DFT results

We ran PBE+D3 on Mg_Cd× in MgCdSSe [Pmm2] (32-atom host supercell, chemical potentials taken from the elemental phases) (remark: doubtful: it includes the strain energy of another functional's geometry) and found that its defect formation energy is -1.48 eV.
When Sr6AlGaN6 [P-6] is calculated with PBE+D3(BJ), the mean electron mass is 0.20 m_e.